[rev-vdW-DF2] SiH₃Cl surface species on an MoSi₂(112) slab (tetragonal, Si-terminated): Si–H bond distance in the adsorbate = 1.49 angstrom, Si–Cl bond distance in the adsorbate = 2.09 angstrom
[rev-vdW-DF2] SiHC(CH₃)(NCH₃)₂/Co(0001) (remark: some starts fell apart, so it may be short-lived): Si–H bond distance in the adsorbate = 1.68 angstrom
[rev-vdW-DF2] Si₂H₆ adsorbed on Rh(111) with an Cl precoverage of 6.0 nm⁻², 1.01 nm² cell (remark: it may split as it lands): Si–H bond distance in the adsorbate = 1.49 angstrom, Si–Si bond length in the adsorbate = 2.34 angstrom
[rev-vdW-DF2] SiHN(CH₃)₂(ads) on the mixed Sc–Si termination of ScSi(010) (unit cell edges c < a < b) (remark: the program warned about an electronic state): Si–H bond distance in the adsorbate = 1.60 angstrom
[rev-vdW-DF2] SiH3Cl adsorbed on Si-terminated C54-TiSi2(111) (remark: a pose with a barely broken bond is lower; some starts fell apart, so it may be short-lived): Si–H bond distance in the adsorbate = 1.49 angstrom, Si–Cl bond distance in the adsorbate = 2.08 angstrom
[rev-vdW-DF2] Si₃H₈(ads) on CoSi₂(111) with Si termination and a precoverage of 16.1 Si/nm², 1.12 nm² cell: Si–H bond distance in the adsorbate = 1.50 angstrom, Si–Si bond length in the adsorbate = 2.35 angstrom
[rev-vdW-DF2] SiHOC(CF₃)(CHC(CF₃)(O))(ads) on Ru(0001): Si–H bond distance in the adsorbate = 1.50 angstrom, d_max(C-F) within the adsorbate = 1.38 angstrom
[rev-vdW-DF2] SiHOCH₃ adsorbate on NbSi₂(101̄2), Si-terminated (remark: the surface itself rearranges): Si–H bond distance in the adsorbate = 1.62 angstrom